Compound & Case & Method & Remark & Result \\
\hline
Si(110) covered with hydrogen except at the reacting site & band of the Si-H stretch of SiH bonded to three Si (3 modes per cell) beside the reacting site before the step SiHCl3(g) → SiHCl2* + Cl* (at two bonded surface atoms (bare Si and bare Si)), 1.3 nm² surface cell & DFT (PBEsol) & not checked against measurements & absolute IR intensity A per cell (E-field perpendicular to the surface) 21 km/mol \\
α-cristobalite SiO2(101) with 4.9 single silanols per nm² & band of the O-H stretch of weakly hydrogen-bonded OH bonded to Si (the higher in wavenumber of 2 such; 3 modes per cell) at the reacting site before the step O-H* + SiMe3Cl → O-SiMe2Cl* + CH4, 1.6 nm² cell & DFT (PBEsol) & not checked against measurements; rough, from few k-points & IR band intensity per simulation cell (sum over both field directions parallel to the surface) 1200 km/mol \\
a-InGaZnO$_{4}$ (6.9 OH/nm²) & band of the rock of CH3 bonded to Sn (the higher in wavenumber of 2 such; 3 modes per cell) at the reacting site before the step O-SnMe3* + H2O → O-SnMe2(OH)* + CH4 (earlier: SnMe4 binds at O-H and loses Me as CH4), 1.2 nm² surface cell & rev-vdW-DF2 & not checked against measurements; one small patch, and a learned potential made the glass & absolute IR intensity A per cell (E-field perpendicular to the surface) 23 km/mol \\
hydroxylated monoclinic HfO$_{2}$($\bar{1}$11) with terminal and bridging OH densities of 2.3 and 2.3 nm⁻² respectively & band of the C-H stretch of CH bonded to two C and Ru (4 modes per cell) at the reacting site after the step O-H* + Ru(EtCp)(dmpd) → O-Ru(EtCp)* + Hdmpd (dmpd = 2,4-dimethylpentadienyl), 1.3 nm² surface cell & r²SCAN+rVV10 & not checked against measurements; the product may have lower forms & absolute IR intensity A per cell (E-field perpendicular to the surface) 2.5 km/mol \\